Computed values

With vdW-DF2, we obtain for a neutral missing In atom (v_In) (site 3 of 6) in In6AlAs2Sb5 [Cm] (supercell size: 42 atoms) (remark: doubtful) a total spin magnetic moment of the cell of 0.361 μ_B and a max. atomic spin moment m_s of 0.026 μ_B.
Calculations on a neutral missing Tl atom (v_Tl) in Tl2Au4S3 [Pmmn] (supercell size: 36 atoms) with r2SCAN (remark: doubtful) yield a total spin magnetic moment of the cell of 0.136 μ_B and a max. atomic spin moment m_s of 0.021 μ_B.
With r2SCAN+D3(BJ)-ATM, we obtain for a neutral Ge vacancy (site 1 of 2) in HfTiGe2O8 [Imm2] (24-atom cell) a total spin magnetic moment of the cell of 1.956 μ_B and a max. atomic spin moment m_s of 0.615 μ_B.
Calculations on Sn substituting for As in Ca5As4P4 [C2/m] (1 in 8) with r2SCAN+D3(BJ)-ATM (remark: doubtful: the moment doesn't fit the electron count, so bands are partly filled on this k-mesh) yield a total spin magnetic moment of the cell of 0.778 μ_B and a max. atomic spin moment m_s of 0.148 μ_B.
Calculations on a neutral Cs vacancy (10-fold site) in Cs3CdCl5 [I4/mcm] (36-atom cell) with HLE16 yield a total spin magnetic moment of the cell of 1.004 μ_B and a max. atomic spin moment m_s of 0.193 μ_B.
Calculations on Sb replacing Zn (Sb_Zn) (site 2 of 2) in tarbuttite (HZn2PO5) (Sb doping level: 12.5%) with LAK yield a total spin magnetic moment of the cell of 1 μ_B and a max. atomic spin moment m_s of 0.351 μ_B.
With PBEsol, we obtain for a neutral H vacancy in HCrO2 [Cc] (32-atom cell) (remark: doubtful: it relaxed to a cell whose proportions differ from the given one's by over 8%) a total spin magnetic moment of the cell of 0.294 μ_B and a max. atomic spin moment m_s of 2.383 μ_B.
Calculations on a neutral missing U atom (v_U) in β-UNiO4 (supercell size: 24 atoms) with HSE06 (remark: doubtful: the cell, or its vacuum, may be too small for this result) yield a total spin magnetic moment of the cell of 4 μ_B and a max. atomic spin moment m_s of 1.259 μ_B.